DFT results

## α-gallium nitride, F_N, net magnetization 1 μB (q = +1), 0 μB (q = 0)
r²SCAN results
remark: one charge is never the lowest (negative U); such energies were too low in their lab check
optical ionization energy (vertical) for electron detrapping from charge 0: 1.63 eV
vertical luminescence energy for valence-band hole capture, initial defect charge 0: 0.73 eV

## m-hafnium oxide, Se_O, O site, CN = 4 (Hf), d_avg = 2.20 Å, M = 1 μB (q = +5), 0 μB (q = +4)
r²SCAN results
remark: it has rearranged away from the named sites; one charge is never the lowest (negative U); an unsure charge correction; one charge would lose its carrier to a band; the host also self-traps holes; such energies were too low in their lab check
vertical hole photoionization energy of the defect in charge state +5: 0.28 eV

## baddeleyite (zirconia), Re_Zr, total spin moment of 2 μB in the -1 charge state and 1 μB in the -2 charge state, with a metastable structure in the -1 charge state
DD-r2SCAN results
remark: one charge is never the lowest (negative U); the spin is unsure; such values missed their lab check
optical ionization energy (vertical) for electron detrapping from charge -2: 1.77 eV

## diamond cubic Si (Fd-3m), Pd on Si's site next to interstitial H, net spin 1 μB at charge 0 and 0 μB at charge -1
r²SCAN results
remark: the spin is unsure; such energies were too low in their lab check
optical ionization energy (vertical) for electron detrapping from charge -1: 0.30 eV
vertical luminescence energy for valence-band hole capture, initial defect charge -1: 0.47 eV
vertical hole photoionization energy of the defect in charge state 0: 0.75 eV